First-principles data

Crystal & Space group & Case & Method & Density of states within about 0.2 eV of the Fermi level [states/eV per atom] & Spin polarisation near the Fermi level [%] & Largest spin moment on one atom [μB] \\
\hline
B₂Co₂FeNi & Fmm2 & (110) slab, 3.6 Å film & BLYP & 0.957 & -57.21 & 2.708 \\